Rb2NaNbO4 [No. 121] by r²SCAN (remark: doubtful) → hole mass (harmonic mean over directions) 2.911 m_e
LaYIn2S6 [No. 31] by LDA → hole mass (harmonic mean over directions) 0.528 m_e
Ba3Sc2Cu2O5Se2 [I4/mmm] by r²SCAN → hole mass (harmonic mean over directions) 0.967 m_e
CsRb3AuICl2 [No. 6] by vdW-DF-cx (remark: doubtful) → hole mass (harmonic mean over directions) 1.892 m_e
Na2SiSeO6 [No. 146] by LDA (remark: doubtful) → hole mass (harmonic mean over directions) 6.711 m_e
Sr2GeI6 [No. 166] by optPBE-vdW → hole mass (harmonic mean over directions) 1.829 m_e
LiInSe2 [No. 141] by r²SCAN (remark: doubtful) → hole mass (harmonic mean over directions) 0.609 m_e
Ga2AsPS6Se2 [No. 1] by WC → hole mass (harmonic mean over directions) 0.843 m_e
ordered Ga0.2Al0.8Sb0.4As0.6 [No. 160] by r²SCAN → hole mass (harmonic mean over directions) 0.242 m_e
Sr2CaSnTeSe3 [No. 6] by GGA-PBEsol → hole mass (harmonic mean over directions) 0.621 m_e, shear modulus (Hill average) 26.49 GPa, Young's modulus (Hill average) 66.64 GPa, highest zone-centre vibration of the computed cell 207.0 cm⁻¹, energy of mixing from Sr2CaSnTe4 and Sr2CaSnSe4 in the P2/m structure 19.28 meV/atom, Poisson's ratio (Hill average) 0.258
Ti2SnS6 [P-3m1] by r²SCAN+rVV10 → hole mass (harmonic mean over directions) 0.261 m_e
MgCd2ZnSO3 [No. 6] by GGA-PBEsol → hole mass (harmonic mean over directions) 0.354 m_e, shear modulus (Hill average) 24.38 GPa, Young's modulus (Hill average) 67.54 GPa, highest zone-centre vibration of the computed cell 519.0 cm⁻¹, energy of mixing from MgCd2ZnO4 and MgCd2ZnS4 in the Pm structure -8.682 meV/atom, Poisson's ratio (Hill average) 0.385
CaMn2O8 [P-3m1] by mTASK (remark: doubtful) → hole mass (harmonic mean over directions) 3.502 m_e
ordered Mg0.5Cd0.25Zn0.25O [No. 156] by r²SCAN → hole mass (harmonic mean over directions) 1.260 m_e
InGeTe3 [No. 162] by BEEF-vdW (remark: doubtful) → hole mass (harmonic mean over directions) 0.299 m_e
Al3P2As [No. 21] by PBEsol+D3 → hole mass (harmonic mean over directions) 0.301 m_e
In3TaS4 [No. 217] by r²SCAN (remark: doubtful) → hole mass (harmonic mean over directions) 1.827 m_e
MgCu2GeTe4 [I-42m] by r²SCAN → hole mass (harmonic mean over directions) 0.159 m_e, highest zone-centre vibration of the computed cell 262.4 cm⁻¹
RbIrSe2 [No. 164] by GGA-PBEsol → hole mass (harmonic mean over directions) 0.869 m_e, shear modulus (Hill average) 34.04 GPa, Young's modulus (Hill average) 86.60 GPa, elastic constant C11 130.3 GPa, elastic constant C12 46.16 GPa
CsNaS [R-3m] by GGA-PBEsol (remark: doubtful) → hole mass (harmonic mean over directions) 6.812 m_e
AgH4MoNO4 [No. 82] by r²SCAN+D3(BJ) (remark: doubtful) → hole mass (harmonic mean over directions) 6.552 m_e
Pb3Ga3Ge2SbO14 [No. 150] by GGA-PBEsol → hole mass (harmonic mean over directions) 1.629 m_e, shear modulus (Hill average) 38.01 GPa, Young's modulus (Hill average) 101.7 GPa, elastic constant C11 143.6 GPa, elastic constant C12 77.82 GPa
Au2MnZrSe4 [No. 42] by optPBE-vdW → hole mass (harmonic mean over directions) 0.759 m_e, largest spin moment on one atom 4.132 μB
ordered Rb0.5Li0.5Br [No. 129] by BEEF-vdW (remark: doubtful) → hole mass (harmonic mean over directions) 0.920 m_e